DFT results

tetragonal CdAs$_{2}$ in I4$_{1}$22, antimony-for-arsenic substitution, site fraction 1/16
functional: LDA
remark: doubtful: it includes the strain energy of another functional's geometry
substitution energy E$_{sub}$: 0.20 eV

L1₂-ordered AgPt$_{3}$, zinc-for-platinum substitution, site fraction 1/24
functional: PBEsol
substitution energy E$_{sub}$: -0.75 eV

Ag4GeSb3Te8 in R-3m, Br substituting for Te (next to 3 Ag and 3 Sb), 1 in 16
functional: PBEsol
substitution energy E$_{sub}$: -0.26 eV

rock-salt HfC in Fm-3m, Au substituting for Hf, 1 in 16
functional: optB88-vdW
remark: doubtful: it includes the strain energy of another functional's geometry
substitution energy E$_{sub}$: 7.09 eV

K2NiF4-type Ca$_{2}$SiO$_{4}$, vanadium-for-calcium substitution, site fraction 1/10
functional: optPBE-vdW
substitution energy E$_{sub}$: 4.47 eV

cubic FeRuTaSc in F-43m, niobium-for-tantalum substitution, site fraction 1/8
functional: PBEsol
substitution energy E$_{sub}$: 0.26 eV

tetragonal AlYGe in I4/mmm, lanthanum-for-yttrium substitution, site fraction 1/10
functional: PBEsol
substitution energy E$_{sub}$: 0.28 eV

monoclinic La$_{3}$NOS$_{2}$ in C2/m, bromine-for-sulfur substitution (6-fold site), site fraction 1/8
functional: SevenNet-l3i5 (machine-learned potential)
substitution energy E$_{sub}$: 0.22 eV

rhombohedral MoWTa$_{2}$O$_{11}$ in R3m, niobium-for-tantalum substitution (site 2 of 2), site fraction 1/4
functional: LAK
remark: doubtful: it includes the strain energy of another functional's geometry
substitution energy E$_{sub}$: 1.54 eV

trigonal Al$_{9}$Cu$_{4}$Ni$_{2}$ in P-3m1, silver-for-nickel substitution, site fraction 1/6
functional: HSE06
substitution energy E$_{sub}$: 2.29 eV

tetragonal CuSrO$_{2}$, silicon-for-copper substitution, site fraction 1/8
functional: PET-OMAD-S (machine-learned potential)
substitution energy E$_{sub}$: -4.97 eV

cubic Mo$_{7}$Nb$_{9}$ in Pm-3m, zirconium-for-niobium substitution (next to 8 Nb), site fraction 1/18
functional: HSE06
substitution energy E$_{sub}$: 0.71 eV